{"formula": "dimerized Ge(100)-(2×1) slab with one Ge–OH and one Ge–H bond per dimer (all Ge–OH on the same side of the row)", "case": "band of the Ge-O stretch of OH bonded to Ge (one mode per cell) at the reacting site before the step O-H* + MoO2Cl2 → O-MoO2Cl* + HCl, 1.3 nm² surface cell", "xc": "r2SCAN+rVV10", "remark": "not checked against measurements; this method's intensities are noisy on Si and Ge, and weak ones by twofold or more", "infrared intensity (per cell, field normal to the surface) [km/mol]": 32}
{"formula": "β-Si3N4(0001) with surface densities of 6.0 nm⁻² for NH2 and 6.0 nm⁻² for NH", "case": "band of the antisymmetric N-H stretch of hydrogen-bonded NH2 bonded to Si (one mode per cell) at the reacting site after the step N-H* + HfCp(NMe2)3 → N-Hf(C5H5)(NMe2)2* + HNMe2, 1.5 nm² surface cell", "xc": "DFT (PBEsol)", "remark": "not checked against measurements; the product may have lower forms; rough, from few k-points", "infrared intensity (per cell, summed over both in-plane directions) [km/mol]": 380}
{"formula": "otherwise H-passivated Si(001)-(2×1) surface", "case": "band of the Si-Cl stretch of Cl bonded to Si (mixed with the motion of the slab's own bonds; one mode per cell) at the reacting site before the step Cl* + H* → HCl(g) (with both atoms from the first of two neighbouring top atoms that aren't dimerised (SiH-Cl and GeH-H); each site atom also has an outer H), 2.4 nm² surface cell", "xc": "DFT (PBEsol)", "remark": "not checked against measurements; rough, from few k-points", "infrared intensity (per cell, summed over both in-plane directions) [km/mol]": 8.6}
{"formula": "α-cristobalite SiO2(101) with 4.9 single silanols per nm²", "case": "band of the Si-O stretch of OH bonded to Hf and Si (mixed with the motion of the slab's own bonds; one mode per cell) at the reacting site before the step O-HfCl3* + H2O → O-HfCl2(OH)* + HCl (earlier: HfCl4 binds at O-H and loses Cl as HCl), 1.6 nm² cell", "xc": "DFT (PBEsol)", "remark": "not checked against measurements; less sure, as it couples to atoms that were held; rough, from few k-points", "infrared intensity (per cell, summed over both in-plane directions) [km/mol]": 500}
{"formula": "hydroxylated monoclinic HfO2(-111), with 2.3 terminal OH and 2.3 bridging OH per nm²", "case": "band of the wag of CH2 bonded to C and S (mixed with the rock of CH3 bonded to C; one mode per cell) at the reacting site after the step OH* + EtSH → SEt* + H2O, 1.3 nm² cell", "xc": "DFT (PBEsol)", "remark": "not checked against measurements; the product may have lower forms; rough, from few k-points", "infrared intensity (per cell, summed over both in-plane directions) [km/mol]": 21}
{"formula": "hydroxylated β-Ga2O3(010) surface with 5.8 terminal and 5.8 bridging OH groups per nm²", "case": "band of the O-H stretch of hydrogen-bonded OH bonded to two Ga (the 2nd highest in wavenumber of 4 such; 2 modes per cell), 1.4 nm² surface cell", "xc": "DFT (PBEsol)", "remark": "not checked against measurements; rough, from few k-points", "infrared intensity (per cell, summed over both in-plane directions) [km/mol]": 3400}
{"formula": "hydroxyl-terminated α-Al2O3(0001) (15.3 μ-OH/nm²)", "case": "band of the bend of OH bonded to two Al (the higher in wavenumber of 2 such; 21 modes per cell), 1.4 nm² surface cell", "xc": "r2SCAN+rVV10", "remark": "not checked against measurements", "infrared intensity (per cell, field normal to the surface) [km/mol]": 240}
{"formula": "fluorinated bixbyite In2O3(111), with 10.1 F per nm²", "case": "band of the In-F stretch of F bonded to two In (4 modes per cell), 1.8 nm² surface cell", "xc": "DFT (PBEsol)", "remark": "not checked against measurements; one of several forms of this termination; noisy force constants; less sure, as it couples to atoms that were held; rough, from few k-points", "infrared intensity (per cell, summed over both in-plane directions) [km/mol]": 330}
{"formula": "hydroxylated h-La2O3(0001) slab carrying 10.0 OH groups per nm²", "case": "band of the bend of OH bonded to three La (mixed with the skeletal bend at OH bonded to three La; antisymmetric La-O stretch of OH bonded to three La; the 6th highest in wavenumber of 6 such; 10 modes per cell), 1.2 nm² surface cell", "xc": "DFT (PBEsol)", "remark": "not checked against measurements; one of several forms of this termination; less sure, as it couples to atoms that were held; rough, from few k-points", "infrared intensity (per cell, summed over both in-plane directions) [km/mol]": 1000}
{"formula": "clean (111) surface of copper", "case": "band of the bend of NH bonded to C and two Cu (the 3rd highest in wavenumber of 4 such; one mode per cell) at the reacting site after the step aniline → NHPh* + H* (aniline dissociates at a bond to H), 0.9 nm² surface cell", "xc": "rev-vdW-DF2", "remark": "not checked against measurements; the product may have lower forms", "infrared intensity (per cell, field normal to the surface) [km/mol]": 10}
{"formula": "clean GaN(10-10)", "case": "band of the antisymmetric Ga-N stretch of NH bonded to three Ga (mixed with the skeletal bend at NH bonded to three Ga; 2 modes per cell) at the reacting site after the step H2O(g) → OH* + H* (at two bonded surface atoms (bare Ga and bare N)), 1.3 nm² surface cell", "xc": "DFT (PBEsol)", "remark": "not checked against measurements; the product may have lower forms; less sure, as it couples to atoms that were held", "infrared intensity (per cell, field normal to the surface) [km/mol]": 0.4}
{"formula": "zinc-blende ZnS(110) slab bearing two intact H2S, one SH and one H for every three surface Zn atoms", "case": "band of the torsion of SH bonded to Zn (mixed with the bend of SH bonded to three Zn; the higher in wavenumber of 2 such; one mode per cell), 1.2 nm² surface cell", "xc": "DFT (PBEsol)", "remark": "not checked against measurements; rough, from few k-points", "infrared intensity (per cell, summed over both in-plane directions) [km/mol]": 120}
{"formula": "clean (0001) surface of ruthenium", "case": "band of the scissor of CH2 bonded to C and S (one mode per cell) at the reacting site after the step EtSH → SEt* + H* (EtSH dissociates at a bond to H), 1.0 nm² surface cell", "xc": "rev-vdW-DF2", "remark": "not checked against measurements; the product may have lower forms", "infrared intensity (per cell, field normal to the surface) [km/mol]": 0.7}
{"formula": "bare AlN(10-10)", "case": "band of the antisymmetric deformation of CH3 bonded to Si (mixed with the antisymmetric deformation of CH3 bonded to Al and Si; 4 modes per cell) at the reacting site after the step SiMe3(NMe2) → SiMe3* + NMe2*, 0.9 nm² surface cell", "xc": "DFT (PBEsol)", "remark": "not checked against measurements; the product may have lower forms", "infrared intensity (per cell, field normal to the surface) [km/mol]": 3.5}